| formula | symmetry | case | functional | result | experimental value |
|---|---|---|---|---|---|
| Cu2HgSnS4 | I-42m | -1% uniaxial strain along [110] | r2SCAN meta-GGA | V/N 21 Å3/atom | - |
| Ba3V2O8 | R-3m | +1.5% uniaxial strain along [1-100], other dimensions held | vdW-DF | theoretical E_gap 3.8 eV | unstrained Ba3V2O8 (rhombohedral, R-3m): optical gap = 4.0 eV (fundamental absorption boundary, optical absorption) |
| cubic TeSnO4 | #198 | - | DFT-LDA | theoretical direct band gap 1.829 eV | - |
| Ti5Al2 | C2/m | at 12 GPa | DFT (PBEsol) | average DOS within approximately ±0.2 eV of the Fermi level 0.968 states/eV per atom | - |